When LuOsH₅ in Cmcm is calculated with r2SCAN with spin–orbit coupling, the valence-band spin-splitting energy is 0.00 meV, the spin-splitting parameter α of the valence band is 0.00 eV Å, the spin splitting ΔCB is 0.00 meV and the SOC-induced spin-splitting parameter α (conduction band) is 0.00 eV Å.
We ran r²SCAN on BaPdAl₄ in Cmcm and found that its ħω_p (intraband, unscreened) is 4.39 eV, its unscreened plasma energy (minimum over polarisation directions) is 3.04 eV, its lowest plasmon frequency is 12.35 eV, its LSPR quality factor −ε′/ε″ (λ = 633 nm) is 0.35, its opaque-surface solar absorptance α_sol is 33 % and its luminous transmittance of a 10 nm thick film is 21 %.